Simulation summary

Q: What does r²SCAN on HSE06 geometries give for a pair made of sodium replacing magnesium and sodium replacing magnesium (NaMg–NaMg) in rock-salt magnesium monoxide (charge -1, spin 1/2, about C2v symmetry, nucleus: Na with 6 O at 2.21 to 2.30 Å, part of the defect, 2.3 Å from the atom with the most spin, mean of 2 alike) (remark: HSE06, which gave the structure, may spread the hole too far; the isotropic part lacks core polarization)?
A: The a_iso(²³Na) is -8.28 MHz and the anisotropic HFCC b for Na-23 (A_parallel = a + 2b) is 2.14 MHz.